Crystal	Method	Remark	Separation work [J/m²]
face-centered cubic Pt (110) on a monoclinic Ga<sub>2</sub>O<sub>3</sub> (100) substrate	r2SCAN+rVV10	this method failed a lab check: work of separation	1.09